First-principles data

According to GGA-PBEsol, hexagonal Ga2PbNi2 (P63/mmc) has a formation enthalpy of -0.13 eV atom⁻¹.
According to AM05, tetragonal La2NBi (P4/nmm) (remark: doubtful: it includes the strain energy of another functional's geometry) has a formation enthalpy of -1.25 eV atom⁻¹.
At the GGA-PBEsol level, orthorhombic Ag2BeGeSe4 (Aem2) shows a formation enthalpy of -0.25 eV atom⁻¹.
According to r²SCAN+rVV10, trigonal Pt2Sn3S7Se3 (P3m1) (remark: doubtful: it includes the strain energy of another functional's geometry) has a formation enthalpy of -0.49 eV atom⁻¹.
According to GGA-PBEsol, tetragonal B2PN (I-42d) has a formation enthalpy of -0.52 eV atom⁻¹.
At the r²SCAN level, monoclinic ZnAg2Hf2F14 (C2/m) shows a formation enthalpy of -3.01 eV atom⁻¹.
According to r²SCAN, tetragonal Ni4Nb3 (I4/mmm) has a formation enthalpy of -0.18 eV atom⁻¹.
According to HSE, cubic Ta3Hf (Fm-3m) has a formation enthalpy of 0.13 eV atom⁻¹.